Calculated properties

AlGa₃In₄N₈ (space group #35), indium-site lead (Pb_In) (site 3 of 3), on 1 of 8 sublattice sites | r2SCAN meta-GGA | substitutional energy 2.43 eV
MnRhSi (space group #62), rhodium-site gold (Au_Rh), on 1 of 8 sublattice sites | MACE-MPA-0 (machine-learned potential) | substitutional energy 1.62 eV
L12 Fe₃Ga, gallium-site ruthenium (Ru_Ga), on 1 of 8 sublattice sites | PET-OMat-S (machine-learned potential) | substitutional energy 1.29 eV
Nb₃Ni₅Sb₅ (space group #5), niobium-site titanium (Ti_Nb) (site 1 of 2), on 1 of 6 sublattice sites | BLYP (remark: doubtful: it includes the strain energy of another functional's geometry) | substitutional energy -0.44 eV
BaIn₉Rh₂ (space group #191), indium-site cadmium (Cd_In) (10-fold site), on 1 of 18 sublattice sites | HSE06 hybrid DFT | substitutional energy 0.04 eV
C₂GaTa₄Zn (space group #187), gallium-site cadmium (Cd_Ga), on 1 of 4 sublattice sites | r2SCAN meta-GGA | substitutional energy 0.91 eV
Ti₃V₈Zr (space group #156), titanium-site magnesium (Mg_Ti) (next to 1 Ti, 12 V and 3 Zr), on 1 of 9 sublattice sites | r2SCAN meta-GGA | substitutional energy 0.45 eV
GeOSc (space group #129), oxygen-site selenium (Se_O), on 1 of 8 sublattice sites | OFR2 (remark: doubtful: it includes the strain energy of another functional's geometry) | substitutional energy 6.34 eV
AlBa₂LiS₄ (space group #11), sulfur-site phosphorus (P_S) (site 1 of 3), on 1 of 16 sublattice sites | r2SCAN meta-GGA | substitutional energy 2.98 eV
Cu2HgGeSe2Te2 (space group C2), In substituting for Hg, 1 in 4 | HSE06 hybrid DFT | substitutional energy 0.10 eV
P₂W (space group #12), phosphorus-site tin (Sn_P) (8-fold site), on 1 of 24 sublattice sites | r²SCAN+SOC (remark: doubtful: it includes the strain energy of another functional's geometry) | substitutional energy 1.75 eV
Sb₂Se₂Te (space group #160), tellurium-site silicon (Si_Te), on 1 of 7 sublattice sites | DFT-LDA | substitutional energy 1.80 eV
TaMoS2Se2 (space group P3m1), P substituting for Se (site 1 of 4), 1 in 12 | DFT-LDA (remark: doubtful: it includes the strain energy of another functional's geometry) | substitutional energy 1.34 eV
Ga₇InSe₇Te (space group #156), selenium-site antimony (Sb_Se) (site 3 of 7), on 1 of 21 sublattice sites | DFT-LDA (remark: doubtful: it includes the strain energy of another functional's geometry) | substitutional energy 1.67 eV
Cd5Zn3S8 (space group P3m1), Ga substituting for Cd (site 2 of 5), 1 in 15 | r²SCAN+D3(BJ)+SOC | substitutional energy 1.00 eV
CoCuPdPt (space group #99), copper-site iron (Fe_Cu), on 1 of 8 sublattice sites | r2SCAN meta-GGA | substitutional energy -0.28 eV
LiCaGaN2 (space group P21/c), P substituting for N (site 2 of 2), 1 in 16 | DFT (PBEsol) | substitutional energy 1.52 eV
GeTe₂Y₃ (space group #12), yttrium-site scandium (Sc_Y) (site 2 of 2), on 1 of 18 sublattice sites | PET-MAD-S 1.6 (machine-learned potential) | substitutional energy 0.56 eV
Pb5Zn5Se8Te2 (space group P1), S substituting for Se (site 8 of 8), 1 in 16 | DFT (PBEsol) (remark: doubtful: it relaxed to a cell whose proportions differ from the given one's by over 8%) | substitutional energy -0.08 eV
CsOS₂V₂ (space group #123), vanadium-site iron (Fe_V), on 1 of 8 sublattice sites | r2SCAN meta-GGA | substitutional energy 2.00 eV
GeRuTi (space group #62), germanium-site arsenic (As_Ge), on 1 of 8 sublattice sites | BEEF-vdW (remark: doubtful: it includes the strain energy of another functional's geometry) | substitutional energy -0.41 eV
BaO₆Sc₂Zr (space group #31), barium-site yttrium (Y_Ba), on 1 of 4 sublattice sites | SCAN+rVV10 (remark: doubtful: it includes the strain energy of another functional's geometry) | substitutional energy 0.20 eV
C₃HfSi₂ (space group #44), hafnium-site lutetium (Lu_Hf), on 1 of 9 sublattice sites | MS-B86bl (remark: doubtful: it includes the strain energy of another functional's geometry) | substitutional energy 1.38 eV
Fe₂Ge₃Mn₃ (space group #193), iron-site osmium (Os_Fe), on 1 of 8 sublattice sites | r²SCAN+rVV10 | substitutional energy 0.58 eV